Fe$_{4}$MgTi (#216) / r2SCAN+rVV10 (remark: doubtful) / c$_{44}$ 84.31 GPa / largest atomic spin magnetic moment 2.487 Bohr magnetons / atomic orbital magnetic moment (most magnetic element) 0.047 Bohr magnetons / Poisson's ratio (Hill) 0.246 / v$_{L}$ (polycrystal) 5.667 km/s / polycrystalline transverse sound velocity 3.288 km/s
AlO$_{6}$Pb$_{2}$Ta (#225) / DFT (PBEsol) / c$_{44}$ 110.1 GPa / median energy of optical transitions 5.972 eV / Poisson's ratio (Hill) 0.279 / v$_{L}$ (polycrystal) 5.665 km/s / polycrystalline transverse sound velocity 3.138 km/s / Debye characteristic temperature from elastic data 454.5 K